- underdense amorphous InGaZnO4 of density 4.75 g/cm³, O atom (bonded to 2 In and 1 Ga; to 2 In, 1 Ga and 1 Zn without the defect; 2.73 Å from the defect) at an O vacancy holding two H (charge 0; as two H on metals; the missing O was bonded to 2 In, 1 Ga and 1 Zn; nearest metals In at 2.0 Å, Ga at 2.3 Å, Zn at 2.6 Å, In at 2.6 Å and Zn at 3.5 Å): r²SCAN (remark: not checked against measurements; a learned potential made the glass; includes a lasting rearrangement of the glass; with the core hole its sign may differ) O 1s XPS binding energy shift (initial-state approximation) referenced to the mean of all O sites in the defect-free film 0.53 eV, O 1s BE shift (initial state only, same atom, defective minus pristine) 0.04 eV
- amorphous In-Ga-Zn oxide (In:Ga:Zn = 3:2:1), O atom (bonded to 3 In and 1 Zn; 2.90 Å from the defect) at an O vacancy holding one H (charge +1; as H on metal; the missing O was bonded to 2 In, 1 Ga and 1 Zn; nearest metals Ga at 1.9 Å, Zn at 2.1 Å, In at 2.3 Å, In at 2.7 Å and In at 3.2 Å): r²SCAN (remark: not checked against measurements; a learned potential made the glass; without the cell's charged background, about 0.2 eV higher per unit of positive charge; with the core hole its sign may differ) O 1s XPS binding energy shift (initial-state approximation) referenced to the mean of all O sites in the defect-free film 0.63 eV, O 1s BE shift (initial state only, same atom, defective minus pristine) 0.22 eV
- amorphous In-Ga-O with In:Ga = 1:5, O atom (neighbours Ga at 1.84 Å (which has 4 O), Ga at 1.85 Å (4 O), Ga at 1.97 Å (5 O); 2.57 Å from the defect) at an O vacancy holding one H (charge +1; as H on metal; the missing O was bonded to 3 Ga; nearest metals Ga at 2.0 Å, Ga at 2.1 Å, Ga at 2.2 Å, In at 3.5 Å and In at 3.7 Å): r²SCAN (remark: not checked against measurements; a learned potential made the glass; without the cell's charged background, about 0.2 eV higher per unit of positive charge; with the core hole its sign may differ) O 1s XPS binding energy shift (initial-state approximation) referenced to the mean of all O sites in the defect-free film 0.49 eV, O 1s BE shift (initial state only, same atom, defective minus pristine) 0.61 eV
- amorphous Ga-Zn-O with Ga:Zn = 1:1, O atom (bonded to 2 Ga and 1 Zn; 3.73 Å from the defect) at an O vacancy (charge 0; the missing O was bonded to 2 Ga and 1 Zn; nearest metals Ga at 1.5 Å, Ga at 1.7 Å, Zn at 2.5 Å, Ga at 3.5 Å and Ga at 3.8 Å): r²SCAN (remark: not checked against measurements; a learned potential made the glass; with the core hole its sign may differ) O 1s XPS binding energy shift (initial-state approximation) referenced to the mean of all O sites in the defect-free film 0.21 eV, O 1s BE shift (initial state only, same atom, defective minus pristine) 0.13 eV
- amorphous indium gallium zinc oxide with an atomic ratio of In:Ga:Zn = 1:1:4, O atom (bonded to 4 Zn; 3.73 Å from the defect) at an O vacancy (charge 0; the missing O was bonded to 1 Ga and 2 Zn; nearest metals Ga at 1.5 Å, Zn at 1.7 Å, Zn at 2.2 Å, Zn at 3.1 Å and Zn at 3.2 Å): r²SCAN (remark: not checked against measurements; a learned potential made the glass; with the core hole its sign may differ) O 1s XPS binding energy shift (initial-state approximation) referenced to the mean of all O sites in the defect-free film 0.17 eV, O 1s BE shift (initial state only, same atom, defective minus pristine) -0.04 eV
- amorphous indium gallium zinc oxide with an atomic ratio of In:Ga:Zn = 5:1:6, O atom (bonded to 1 In, 1 Ga and 2 Zn; 1.89 Å from the defect) at an O vacancy (charge 0; the missing O was bonded to 2 In and 2 Zn; nearest metals In at 1.8 Å, In at 1.9 Å, Zn at 2.0 Å, Zn at 2.6 Å and Ga at 3.7 Å): r²SCAN (remark: not checked against measurements; a learned potential made the glass; with the core hole its sign may differ) O 1s XPS binding energy shift (initial-state approximation) referenced to the mean of all O sites in the defect-free film 0.75 eV, O 1s BE shift (initial state only, same atom, defective minus pristine) 0.56 eV
- amorphous In-Zn-O with In:Zn = 1:3, O atom (bonded to 1 In and 3 Zn; to 4 Zn without the defect; 3.24 Å from the defect) at interstitial H (charge -1; as a hydroxyl; nearest metals Zn at 2.2 Å, Zn at 2.4 Å, Zn at 2.5 Å, Zn at 2.5 Å and Zn at 2.6 Å): r²SCAN (remark: not checked against measurements; a learned potential made the glass; it may ionize in a larger cell; metals trap two of the electrons, and in HSE06 such forms are almost never as stable as charge +1; without the cell's charged background, about 0.2 eV higher per unit of positive charge; with the core hole its sign may differ) O 1s XPS binding energy shift (initial-state approximation) referenced to the mean of all O sites in the defect-free film 0.03 eV, O 1s BE shift (initial state only, same atom, defective minus pristine) -0.29 eV
- amorphous indium gallium zinc oxide with an atomic ratio of In:Ga:Zn = 1:4:1, O atom (bonded to 1 Ga and 2 Zn; 2.66 Å from the defect) at an O vacancy holding one H (charge -1; as H on metal; the missing O was bonded to 2 Ga and 1 Zn; nearest metals Ga at 1.5 Å, Ga at 1.5 Å, Zn at 2.1 Å, Zn at 3.5 Å and Zn at 3.6 Å): r²SCAN (remark: not checked against measurements; a learned potential made the glass; metals trap two of the electrons, and in HSE06 such forms are almost never as stable as charge +1; without the cell's charged background, about 0.2 eV higher per unit of positive charge; with the core hole its sign may differ) O 1s XPS binding energy shift (initial-state approximation) referenced to the mean of all O sites in the defect-free film -0.77 eV, O 1s BE shift (initial state only, same atom, defective minus pristine) -0.12 eV
- amorphous In-Zn-O with In:Zn = 2:1, O atom (bonded to 3 In; 3.95 Å from the defect) at an O vacancy holding one H (charge -1; as H on metal; the missing O was bonded to 2 In and 1 Zn; nearest metals In at 1.4 Å, In at 2.0 Å, Zn at 3.1 Å, Zn at 3.2 Å and In at 3.7 Å): r²SCAN (remark: not checked against measurements; a learned potential made the glass; metals trap two of the electrons, and in HSE06 such forms are almost never as stable as charge +1; includes a lasting rearrangement of the glass; without the cell's charged background, about 0.2 eV higher per unit of positive charge; with the core hole its sign may differ) O 1s XPS binding energy shift (initial-state approximation) referenced to the mean of all O sites in the defect-free film 0.14 eV, O 1s BE shift (initial state only, same atom, defective minus pristine) 0.13 eV
- amorphous In-Zn-O with In:Zn = 1:2, O atom (bonded to 2 In and 2 Zn; 3.02 Å from the defect) at an O vacancy (charge +2; the missing O was bonded to 1 In and 3 Zn; nearest metals Zn at 2.5 Å, In at 2.8 Å, Zn at 2.9 Å, Zn at 3.0 Å and Zn at 3.1 Å): r²SCAN (remark: not checked against measurements; a learned potential made the glass; without the cell's charged background, about 0.2 eV higher per unit of positive charge; with the core hole its sign may differ) O 1s XPS binding energy shift (initial-state approximation) referenced to the mean of all O sites in the defect-free film 0.40 eV, O 1s BE shift (initial state only, same atom, defective minus pristine) 0.30 eV
- amorphous In-Ga-Zn oxide (In:Ga:Zn = 10:1:1), O atom (bonded to 3 In and 1 Zn; 3.30 Å from the defect) at interstitial H (charge +1; as a hydroxyl; nearest metals Zn at 2.5 Å, In at 2.7 Å, In at 2.8 Å, In at 2.8 Å and In at 3.4 Å): r²SCAN (remark: not checked against measurements; a learned potential made the glass; without the cell's charged background, about 0.2 eV higher per unit of positive charge; with the core hole its sign may differ) O 1s XPS binding energy shift (initial-state approximation) referenced to the mean of all O sites in the defect-free film 0.06 eV, O 1s BE shift (initial state only, same atom, defective minus pristine) -0.04 eV
- amorphous In-Ga-Zn oxide (In:Ga:Zn = 1:3:6), O atom (bonded to 2 Ga and 1 Zn; 3.46 Å from the defect) at an O vacancy holding one H (charge -1; as H on metal; the missing O was bonded to 1 Ga and 3 Zn; nearest metals Zn at 1.9 Å, Zn at 2.0 Å, Ga at 2.1 Å, Zn at 2.7 Å and Ga at 2.8 Å): r²SCAN (remark: not checked against measurements; a learned potential made the glass; metals trap two of the electrons, and in HSE06 such forms are almost never as stable as charge +1; without the cell's charged background, about 0.2 eV higher per unit of positive charge; with the core hole its sign may differ) O 1s XPS binding energy shift (initial-state approximation) referenced to the mean of all O sites in the defect-free film -0.18 eV, O 1s BE shift (initial state only, same atom, defective minus pristine) -0.17 eV